Computed values

| crystal | system | theory | remark | avg. absolute ²H QCC (C_Q, 16 sites) [MHz] | smallest ²H NMR quadrupolar coupling magnitude C_Q in a set of 16 sites [MHz] | highest absolute value of C_Q(²H) across 16 sites [MHz] | 1σ scatter of absolute ²H C_Q values over 16 sites [MHz] | size of the quadrupole coupling C_Q of ²H (mean over the 4 sites where it's bonded to 1 Ga and 1 Zn) [MHz] | size of the quadrupole coupling C_Q of ²H (mean over the 3 sites where it's bonded to 1 In and 1 Ga) [MHz] |
|---|---|---|---|---|---|---|---|---|---|
| amorphous InGaZnO4 (cooled at 270 K/ps) | H on metal at an O vacancy holding two H (charge 0) | r2SCAN | such values missed their lab check, which had only other elements; a learned potential made the glass; some sites include a lasting rearrangement of the glass | 0.069 | 0.037 | 0.102 | 0.015 | 0.072 | 0.076 |